Calculations on hexagonal V4GeSiN2 in No. 187 with PET-OMAD-S (machine-learned potential) yield a bulk modulus of 190 GPa.
Calculations on monoclinic Al2Ag2Mg in No. 12 ((001)-plane biaxial strain: +1.2%) with PET-MAD-S 1.6 (machine-learned potential) yield an energy relative to the unstrained cell of 2.288 meV/atom and a mean in-plane stress, positive in tension of 1.735 GPa.
With GFN1-xTB (tight binding), we obtain for In2Al2NP3 in Amm2 (-3% biaxial strain in the (001) plane) (remark: without LO-TO splitting) a highest zone-center phonon of 413 cm-1.
With r²SCAN, we obtain for orthorhombic AgAsSe in No. 62 (remark: without LO-TO splitting) a highest zone-center phonon of 266 cm-1.
Calculations on Mg4Rh3Ni in R-3m with r²SCAN yield a density of states within about 0.2 eV of the Fermi level of 0.456 states/eV per atom.
Calculations on cubic Ru3TiC in No. 221 with MACE-MPA-0 (machine-learned potential) (remark: without LO-TO splitting) yield a highest zone-center phonon of 495 cm-1.
Calculations on cubic CoRuZrSc in No. 216 (lattice fixed to that of ScZrRuIr) with WC yield a calculated band gap of 0.00 eV.
With LDA+SOC, we obtain for hexagonal SnNi3 (+1.6% biaxial strain parallel to (0001), zero out-of-plane strain) a density of states within about 0.2 eV of the Fermi level of 0.634 states/eV per atom.
With PBEsol, we obtain for InScAu2Si2 in P-6m2 a volume of 17.9 Å³/atom.
Calculations on monoclinic PtSnZrS6 in No. 8 with r2SCAN+D3(BJ) yield a formation energy of -0.96 eV/atom.
Calculations on monoclinic Sc2LaCs3S6 in No. 8 with HSE06 (remark: doubtful) yield a hole mass (harmonic mean over directions) of 0.739 m_e.
Calculations on cubic ScSrBaSbO6 in No. 216 with PBEsol yield an elastic Debye temperature of 557.4 K.
Calculations on tetragonal Cd2AgBO4 in No. 121 with rVV10 yield a density of states within about 0.2 eV of the Fermi level of 0.113 states/eV per atom.
With HSEsol, we obtain for trigonal In2BaH2 in No. 164 a volume of 20.3 Å³/atom.
Calculations on rhombohedral Ga3InAsSb3 in No. 160 ((0001)-plane biaxial strain: -3%) with HSE06 yield a volume of 27.6 Å³/atom.
Calculations on SnH4 in C2/c (at 1 GPa) with optPBE-vdW yield a lowest optical phonon at the zone centre (negative if imaginary) of 36.18 cm⁻¹.